[DFT (r2SCAN)] Sc₅Si₂Te [I4/mcm]: electrons outside the atoms per formula unit = 0.15